DFT results

ScTaP$_2$ (R3m, No. 160) was studied in r2SCAN, where its mean Bader basin volume (Sc) equals 10.3 Å³, its mean Bader basin volume (Ta) equals 14.3 Å³ and its mean Bader basin volume (P) equals 22.0 Å³. Within r2SCAN, ZrPdGa (Pnma, No. 62) is found to have a mean Bader basin volume (Zr) of 14.6 Å³, a mean Bader basin volume (Pd) of 21.8 Å³ and a mean Bader basin volume (Ga) of 16.4 Å³. BaMg$_2$AgGa (I4mm, No. 107) was studied in r2SCAN, where its mean Bader basin volume (Ba) equals 29.5 Å³, its mean Bader basin volume (Mg) equals 10.0 Å³, its mean Bader basin volume (Ag) equals 40.1 Å³ and its mean Bader basin volume (Ga) equals 41.8 Å³. Sr$_5$Mg$_3$ (P4/mmm, No. 123) was studied in r2SCAN, where its mean Bader basin volume (Sr) equals 31.7 Å³ and its mean Bader basin volume (Mg) equals 58.7 Å³. Sr7W4O19 (C2/m) was studied in r2SCAN, where its mean Bader basin volume (Sr) equals 16.0 Å³, its mean Bader basin volume (W) equals 8.6 Å³ and its mean Bader basin volume (O) equals 13.2 Å³. ScTa$_2$Ru (Immm, No. 71) was studied in r2SCAN, where its mean Bader basin volume (Sc) equals 10.3 Å³, its mean Bader basin volume (Ta) equals 18.5 Å³ and its mean Bader basin volume (Ru) equals 22.3 Å³. PuIn (P4/mmm, No. 123) was studied in r2SCAN, where its mean Bader basin volume (Pu) equals 24.5 Å³ and its mean Bader basin volume (In) equals 27.4 Å³. Within r2SCAN, Sr$_2$MnPt$_7$P$_3$ (I$\bar{4}$m2, No. 119) is found to have a mean Bader basin volume (Sr) of 15.8 Å³, a mean Bader basin volume (Mn) of 10.3 Å³, a mean Bader basin volume (Pt) of 20.0 Å³ and a mean Bader basin volume (P) of 15.1 Å³. Within r2SCAN, Sc$_4$Co$_3$Ag (P4/mmm, No. 123) is found to have a mean Bader basin volume (Sc) of 11.2 Å³, a mean Bader basin volume (Co) of 21.0 Å³ and a mean Bader basin volume (Ag) of 25.7 Å³. LiPd6Pt (Fm-3m) was studied in r2SCAN, where its mean Bader basin volume (Li) equals 3.2 Å³, its mean Bader basin volume (Pd) equals 16.2 Å³ and its mean Bader basin volume (Pt) equals 16.7 Å³. Ta$_2$WRh$_9$ (P4/mmm, No. 123) was studied in r2SCAN, where its mean Bader basin volume (Ta) equals 12.2 Å³, its mean Bader basin volume (W) equals 13.1 Å³ and its mean Bader basin volume (Rh) equals 14.9 Å³. Within r2SCAN+rVV10, C$_{13}$H$_{11}$Br$_2$NO (P$\bar{1}$, No. 2) is found to have a mean Bader basin volume (C) of 10.4 Å³, a mean Bader basin volume (H) of 5.1 Å³, a mean Bader basin volume (O) of 20.1 Å³, a mean Bader basin volume (N) of 11.2 Å³ and a mean Bader basin volume (Br) of 38.0 Å³.